Calculated properties

Calculations on CoIn3 [P42/mnm, No. 136] with r2SCAN yield an a-axis plasma energy of 2.2 eV and a plasma energy along the c axis of 2.4 eV.
With PBEsol + spin-orbit coupling, we obtain for SrPtAs [P63/mmc, No. 194] a Drude plasma frequency of 4.6 eV, an rms Fermi velocity √⟨v_F²⟩ of 0.55 ×10⁶ m/s, a logarithmic average phonon frequency ω_log of 9.8 meV, a coupling-weighted RMS phonon energy of 12 meV, an EPC constant λ × second moment of the phonon energy ⟨ω²⟩ of 99 meV² and a λ-weighted median phonon energy of 8.8 meV.
With PBEsol, we obtain for FePt2Cu [P4/mmm] a plasma energy of the carriers of each spin of 1.9 eV, a per-spin electronic density of states D(EF) of 0.22 per eV per atom, an electron-phonon coupling strength for carriers of either spin of 0.11 and a transport e-ph coupling strength for each spin direction of 0.14.
With PBEsol, we obtain for Ta2VSe2S4 [R3m, No. 160] a majority-spin plasma energy of 1.8 eV, a majority-spin DOS at EF of 0.33 per eV per atom, an e–ph coupling parameter λ_maj of majority-spin electrons of 1.22, a spin-resolved λtr for the majority channel of 1.36, a plasma frequency of the minority-spin carriers of 1.7 eV and a density of states at the Fermi energy in the minority spin channel of 0.28 per eV per atom.